First-principles data

Within r2SCAN+U and PBEsol+U, Ti3O5 [P2/c] is found to have a strongest IR peak position of 451 cm⁻¹, an IIR of the strongest band of 1182 km/mol, a combined IR intensity of all vibrational modes of 10932 km/mol and a highest LO frequency of the IR-active modes of 835 cm⁻¹.